DFT results

## cubic niobium (Im-3m, No. 229), impurity-diffusion jump of one gallium atom into a neighboring niobium vacancy, 2.86 Å jump with fractional vector 0.5, 0.5, 0.5
LAK + a wind-force scattering model results
remark: the same calculation in r2SCAN missed its lab check; its sign is often wrong in transition metals
wind effective valence times resistivity, K, with the current parallel to the atomic jump (negative sign for a wind force along the electron flow): 66 micro-ohm cm

## Pt(111) with 0.9 F per nm² on its terrace, etch step *PtF4 + *F → PtF5(g) (the Pt is an adatom, and takes F from the terrace), 1.07 nm² cell
RPBE//r2SCAN+rVV10 results
remark: not checked against measurements; its electronic state is in doubt; the open-shell product is less sure
effective barrier including desorption, defined as the largest rise from any state to a later state: 2.37 eV

## sinoite (disilicon dinitride oxide), Ru in an interstitial position, in the lowest form on its migration path
r2SCAN results
remark: a rival form or path lies close; not checked against measurements
relaxation volume of the defect with charge +1, electron chemical potential at the VBM: -0.3 Å3
relaxation volume in charge state +1 with the Fermi level at the conduction band minimum: 10.3 Å3

## Li-P co-doped wurtzite GaN with 4.17% Li and 4.17% P on the cation sites, stress-free, one quasi-random Ga44Li2P2N48 cell
LDA results
remark: the same calculation in r2SCAN+rVV10 missed its lab check
ion-clamped dielectric constant perpendicular to c: 5.62
high-frequency relative permittivity ε_∞ along c: 5.79

## 3-hexyne adsorbed on Ru(0001), with a full layer of H in fcc hollows, coverage 0.99 per nm², intact
r2SCAN+rVV10 results
remark: at best metastable, as a reacted form is lower in r2SCAN+rVV10; a bond of the surface opens
slab deformation energy: 1.69 eV
adsorbate distortion energy: 3.46 eV
interaction energy of the deformed adsorbate and surface: -6.58 eV
E_c^nl contribution to E_ads: -0.65 eV

## α-cristobalite SiO2(101) with 4.9 single silanols per nm², surface O atom (bonded to H and Si, and to Zr of the adsorbate; donating an H bond to O; 0.1 Å below the adsorbate-free surface's top heavy atom) beside intact adsorbed ZrCl4, coverage 0.61 per nm²
HSE06 ΔSCF on r2SCAN+rVV10 geometries results
remark: its lab check passed, but had no case like this
oxygen 1s ionisation energy referred to the adsorbate-free surface's vacuum level after calibration against a single measured line: 539.22 eV
ΔE_B(O 1s) relative to the substrate line: 1.27 eV

## bare W(110) surface, reaction [C5H7O2]* + MoOF4 → F* + [C5H7O2]MoOF3* at a full inhibitor layer of acetylacetone (enol) (bound by Hacac → C5H7O2* + ½ H2; 2.7 per nm²), 1.48 nm² cell
r2SCAN+rVV10 results
remark: not checked against measurements
adsorbed-product state energy with respect to the isolated reactants: -0.57 eV

## isolated system of one neutral sulfur atom and one neutral yttrium atom, lowest electronic state found, spin-unrestricted
scalar-relativistic PBE0 results
remark: unlike r2SCAN's
net unpaired electron count at an internuclear distance of 1.3 Å: 1